Calculated properties

- As1 Li1 O6 Te1 in P3̄1c, No. 163: DFT-HSE06 computed Eg 4.70 eV
- Cu2 Hg1 Se4 Si1 in I4̄2m, No. 121: r²SCAN+rVV10 volume 22.2 Å^3/atom
- Sb1 Sc6 Se3 in P2₁/m, No. 11: Meep, on r²SCAN wire-grid PER at 365 nm 17.3 dB, wire-grid polarizer transmittance at 365 nm 65 %
- B2 O5 Pb2 in P1, No. 1, (010) surface plane: r²SCAN+rVV10 surface energy γ 0.65 J m-2
- Ga4 Sb2 Si1 Te1 in I4̄2m, No. 121: r²SCAN+rVV10 total magnetic moment per atom 0.00 μB/atom
- Sr2HoNbO6 in I4/m: DFT-HSE06 (remark: 4f levels left out) computed Eg 4.89 eV
- 1T-GeS2 in P-3m1: r²SCAN's bands fitted to HSE06's (with spin-orbit coupling) HSE06 band gap of the underlying bands, including spin–orbit coupling 1.46 eV
- Hg1 O1 Zr3 in Cmcm, No. 63: r²SCAN+rVV10 formation energy per atom -1.34 eV per atom